Simulation summary

Ni6Co5Al (Immm)
functional: DFT (r2SCAN)
electronic DOS in a window of about ±0.4 eV centered on the Fermi energy: 0.789 states/eV per atom
degree of spin polarisation around E_F: -63.63 %
largest atomic spin magnetic moment: 1.986 μB

AlBiS2 (C2/m)
functional: OFR2
remark: doubtful
electronic DOS in a window of about ±0.4 eV centered on the Fermi energy: 0.134 states/eV per atom

tetragonal PtRb3O4 (I4/mmm, no. 139), neutral Rb self-interstitial, 32-atom supercell
functional: DFT (r2SCAN)
electronic DOS in a window of about ±0.4 eV centered on the Fermi energy: 0.913 states/eV per atom

hexagonal CuAgZr (P-6m2, no. 187), neutral missing Zr atom, 36-atom supercell
functional: DFT (PBEsol)
electronic DOS in a window of about ±0.4 eV centered on the Fermi energy: 0.678 states/eV per atom

trigonal Sb4AsTe7 (P-3m1, no. 164), substitutional Ge impurity at the As site, substituted fraction x = 1/4
functional: PBEsol+D3(BJ)
remark: doubtful
electronic DOS in a window of about ±0.4 eV centered on the Fermi energy: 0.346 states/eV per atom

Fe9S8 (Fm-3m)
functional: DFT (PBEsol)
remark: doubtful
electronic DOS in a window of about ±0.4 eV centered on the Fermi energy: 1.018 states/eV per atom
degree of spin polarisation around E_F: -54.38 %
largest atomic spin magnetic moment: 1.093 μB

monoclinic ScGe2 (C2/c, no. 15)
functional: r2SCAN+SOC
electronic DOS in a window of about ±0.4 eV centered on the Fermi energy: 0.389 states/eV per atom

trigonal AlPd3Sc2 (P-3m1, no. 164), neutral antisite Al on the Pd sublattice (next to 1 Al, 6 Pd and 7 Sc), 48-atom supercell
functional: DFT (PBEsol)
electronic DOS in a window of about ±0.4 eV centered on the Fermi energy: 0.545 states/eV per atom

orthorhombic GaInAg2Sr (Imm2, no. 44)
functional: MS-B86bl
electronic DOS in a window of about ±0.4 eV centered on the Fermi energy: 0.439 states/eV per atom

monoclinic Ni3Ti (C2/m, no. 12), substitutional Pt impurity at the Ni site (site 1 of 2), substituted fraction x = 1/27
functional: r2SCAN+rVV10
remark: doubtful: the average over energy may be far from the value at the Fermi level itself, and can even change the other way
electronic DOS in a window of about ±0.4 eV centered on the Fermi energy: 0.347 states/eV per atom

Ti2PSb (P63/mmc), Sn substituting for Sb, 1 in 8
functional: DFT (PBEsol)
electronic DOS in a window of about ±0.4 eV centered on the Fermi energy: 0.538 states/eV per atom

tetragonal Cu2NiPt (I-4m2, no. 119), substitutional Co impurity at the Cu site (site 1 of 2), x_Co = 10%
functional: DFT (r2SCAN)
remark: doubtful: the average over energy may be far from the value at the Fermi level itself, and can even change the other way
electronic DOS in a window of about ±0.4 eV centered on the Fermi energy: 0.814 states/eV per atom